Computed values

r2SCAN run on triclinic Nb5Ta8 (P-1) finished: D(E) averaged from about 0.4 eV below to about 0.4 eV above E_F = 1.254 states/eV per atom
r2SCAN+D3(BJ) run on monoclinic Se10Sn3Ti2 (C2/m) finished: D(E) averaged from about 0.4 eV below to about 0.4 eV above E_F = 0.242 states/eV per atom
HISS run on CrB-type YSi (Cmcm), Hf substituting for Y, 1 in 16 finished: D(E) averaged from about 0.4 eV below to about 0.4 eV above E_F = 0.382 states/eV per atom
PBEsol run on hexagonal Ca2Pd6Sb3 (P-62m) finished: D(E) averaged from about 0.4 eV below to about 0.4 eV above E_F = 0.411 states/eV per atom, Voigt–Reuss–Hill shear modulus = 23.03 GPa, Young's modulus (Voigt–Reuss–Hill average) = 63.69 GPa, elastic tensor component C11 = 114.5 GPa, elastic tensor component C12 = 87.93 GPa, elastic tensor component C13 = 65.30 GPa
r2SCAN+rVV10 run on rhombohedral Ge4Pd3 (R-3m), cobalt dopant on a palladium site (Co_Pd) (next to 7 Ge and 1 Pd), 1 in every 12 substituted finished: D(E) averaged from about 0.4 eV below to about 0.4 eV above E_F = 0.363 states/eV per atom
r2SCAN+rVV10 run on rhombohedral Al4Ge2RhY (R-3m) finished: D(E) averaged from about 0.4 eV below to about 0.4 eV above E_F = 0.241 states/eV per atom
v2-sregTM run on IrRu8 (C2/m) finished: D(E) averaged from about 0.4 eV below to about 0.4 eV above E_F = 1.036 states/eV per atom
HSE06 run on WRu3Si2 (P4/mmm), neutral Ru vacancy (13-fold site), 24-atom cell finished: D(E) averaged from about 0.4 eV below to about 0.4 eV above E_F = 0.314 states/eV per atom
SCAN+rVV10 run on Hf8C3N2 (C2/m), neutral Hf vacancy (next to 3 C and 1 N), 26-atom cell finished: D(E) averaged from about 0.4 eV below to about 0.4 eV above E_F = 0.376 states/eV per atom
r2SCAN run on Zr4V4RuNi3 (Amm2) finished: D(E) averaged from about 0.4 eV below to about 0.4 eV above E_F = 1.054 states/eV per atom
BLYP run on tetragonal InPt2ScSr (I-4m2), magnesium dopant on an indium site (Mg_In), 1 in every 5 substituted finished: D(E) averaged from about 0.4 eV below to about 0.4 eV above E_F = 0.666 states/eV per atom
SG4 run on monoclinic Ge6NbVZr (P2) finished: D(E) averaged from about 0.4 eV below to about 0.4 eV above E_F = 0.350 states/eV per atom, formation energy referenced to the C222 phases of Zr2VGe6 and Nb2VGe6 = -4.147 meV atom⁻¹
r2SCAN run on tetragonal CoCu2Zr (I4/mmm) finished: D(E) averaged from about 0.4 eV below to about 0.4 eV above E_F = 0.347 states/eV per atom
HSE06 run on monoclinic Ba2O6SrTa (P21/c), potassium dopant on a strontium site (K_Sr), 1 in every 4 substituted finished: D(E) averaged from about 0.4 eV below to about 0.4 eV above E_F = 0.546 states/eV per atom
HSE06 run on hexagonal AlNTaTi (P-6m2) finished: D(E) averaged from about 0.4 eV below to about 0.4 eV above E_F = 0.343 states/eV per atom
HSE06 run on monoclinic Ge4Ni5Pd3 (Pm), zinc dopant on a palladium site (Zn_Pd) (site 1 of 3), 1 in every 6 substituted finished: D(E) averaged from about 0.4 eV below to about 0.4 eV above E_F = 0.307 states/eV per atom